Calculated properties

iridium oxide [P42/mnm] (uniaxially strained by -3% along [110]) was studied in optB88-vdW, where its density of states within about 0.2 eV of the Fermi level equals 0.489 states/eV per atom, its energy relative to the unstrained cell equals 14.77 meV/atom and its uniaxial stress, positive in tension equals -14.93 GPa.
BaK2S2 [P-3m1] was studied in PBEsol, where its lowest optical phonon at the zone centre (negative if imaginary) equals 82.97 cm⁻¹, its mean electronic relative permittivity equals 3.897, its long-wavelength refractive index (mean over directions) equals 1.974 and its birefringence (extraordinary less ordinary index) equals -0.069.
Within HSE06, ordered ZrS0.5Se1.5 [P3m1] is found to have a calculated band gap of 0.93 eV.
ordered Hf0.5Ti0.5O2 [P21/m] was studied in PBEsol, where its lattice constant a equals 5.605 Å, its lattice constant b equals 3.339 Å, its lattice constant c equals 7.181 Å, its density equals 7.634 g/cm³, its mean distance to the nearest neighbour equals 1.970 Å and its β of the conventional cell equals 110.0 °. In experiments on Hf0.5Ti0.5O2 (Pbcn), the density is 7.21 g/cm³.
Within r2SCAN, K2SrNiN6O12 [Fm-3] (4.5 GPa) is found to have a lattice constant a of 10.13 Å, a density of 3.201 g/cm³, a mean distance to the nearest neighbour of 1.503 Å, a shortest distance from K to its first shell of neighbours of 2.924 Å, a longest distance from K to its first shell of neighbours of 2.924 Å and a change in volume of -8.414 %. Experimentally, K2SrNiN6O12 (Fm-3) at ambient pressure has a = 10.49 Å.
In2AlN3 [I-4m2] was studied in vdW-DF-cx, where its volume equals 13.9 Å³ per atom.
Within r2SCAN, Li4SrTe2Br2 [P4/mmm] is found to have a volume of 29.7 Å³ per atom.
SnSi2 [I4/mmm] was studied in r2SCAN, where its volume equals 19.6 Å³ per atom.